Computed values

SnSi₃ (tin silicide) (space group P3m1, trigonal); SCAN (remark: doubtful: it includes the strain energy of another functional's geometry); E_f 0.18 eV atom⁻¹
ZrTiSe₂S₂ (space group Cmmm, orthorhombic); SCAN; DOS near E_F (about ±0.4 eV) 0.151 states/eV per atom
Ga₆P₃SbAs₂ (space group Pm, monoclinic); MACE-MPA-0 (machine-learned potential); E_f -0.33 eV atom⁻¹
TiNbO₄ (titanium niobium oxide) (space group Cmmm, orthorhombic), (100) facet, d_slab = 6.7 Å; GGA-PBE; surface energy σ 0.46 J/m²